Computed values

Formula  Symmetry  Theory  Valence band effective density of states Nv at room temperature [per cm³]  Energy offset ΔE to the next same-spin valence band [eV]  Magnitude of the VBM offset between spin channels [eV]
KSrCrO4  Pnma  r2SCAN+U  1e+20  0.00  2.41
BaMnO4  P2_12_12_1  r2SCAN+U  8.6e+20  0.00  1.38
Rb2IrTe3O12  C2/m  DFT-r2SCAN  5.9e+19  0.86  0.25
CaCo2(PO4)2  P-1  r2SCAN+U  1.2e+21  0.00  0.24
Rb3MnCl6  P21/c  r2SCAN+U+rVV10  4.2e+20  0.00  0.60
NpZr3N6  R-3  DFT-r2SCAN  9.1e+20  0.26  0.10
Cs2CoNbS4  P-1  r2SCAN+rVV10  2.2e+20  0.01  0.76
La3Cr4AmO12  Pm  r2SCAN+U  7.4e+20  0.03  0.65